Calculated properties

Task: estimate the r²SCAN result for TlMnNpS₄ [P2₁/m].
Answer: EFG V_zz (Tl) 6.49 ×10²¹ V/m², asymmetry parameter of the electric field gradient at Tl 0.20, EFG V_zz (Mn) 4.82 ×10²¹ V/m², asymmetry parameter of the electric field gradient at Mn 0.64, magnitude of C_Q(Mn) 38.5 MHz and highest Mn NQR frequency 10.8 MHz

Task: estimate the HSE06 result for MgCl₂·4H₂O [Pbcn].
Answer: calculated E_g 7.0 eV

Q: What does r²SCAN give for Cr₃GaC [Cmcm]?
A: The max. atomic-sphere spin moment m_s is 2.16 μB and the E(best non-AM order) − E(best AM order) is -131 meV per magnetic atom.

Q: What does r2SCAN+U give for V₃P₆O₂₀ [C222₁]?
A: The N_V (300 K) is 6.2e+20 cm⁻³, the energy separation to the next valence band of the same spin is 0.00 eV and the energy distance to the opposite-spin VBM is 1.96 eV.